Simulation summary

Mn4FeCo3 (space group Pmmm) was studied in BEEF-vdW (remark: doubtful: it includes the strain energy of another functional's geometry), where its formation energy from the elements equals 0.01 eV atom⁻¹.
Pd4 Sc1 Sr2 Y1 Zn4 (space group C2/m, #12) was studied in r2SCAN meta-GGA, where its formation energy from the elements equals -0.65 eV atom⁻¹.
Ag3 Co1 (space group Pm-3m, #221) was studied in r2SCAN meta-GGA, where its formation energy from the elements equals 0.26 eV atom⁻¹.
Mn1 Pb3 Ru4 (space group I4/mmm, #139) was studied in GGA-PBEsol, where its formation energy from the elements equals 0.44 eV atom⁻¹.
Within r2SCAN+D3(BJ), HfSbTe4 (space group C2/m) is found to have a formation energy from the elements of -0.50 eV atom⁻¹.
Within PET-OMat-S+D3(BJ) (machine-learned potential), Ag1 Au1 S1 (space group P1, #1) (P1 order with 62% unlike pairs) is found to have a formation energy from the elements of -0.04 eV atom⁻¹.
Mn1 V2 (space group I4/mmm, #139) was studied in TPSS (remark: doubtful: it includes the strain energy of another functional's geometry), where its formation energy from the elements equals -0.26 eV atom⁻¹.
Within BEEF-vdW, Mn1 Ni4 (space group I4/m, #87) (remark: doubtful: it includes the strain energy of another functional's geometry) is found to have a formation energy from the elements of -0.04 eV atom⁻¹.
Co2 P2 Y1 (space group I4/mmm, #139) was studied in RPA@PBEsol (remark: doubtful: it includes the strain energy of another functional's geometry), where its formation energy from the elements equals -0.97 eV atom⁻¹.
Within r2SCAN meta-GGA, Co1 Ge4 Pt3 Zr4 (space group Pm, #6) is found to have a formation energy from the elements of -0.97 eV atom⁻¹.
Pb1 S4 Te1 Zn4 (space group Imm2, #44) was studied in HSE06 hybrid DFT, where its formation energy from the elements equals -0.70 eV atom⁻¹.
CuAgSi4As6 (space group Cm) was studied in r2SCAN meta-GGA (remark: doubtful: it includes the strain energy of another functional's geometry), where its formation energy from the elements equals -0.05 eV atom⁻¹.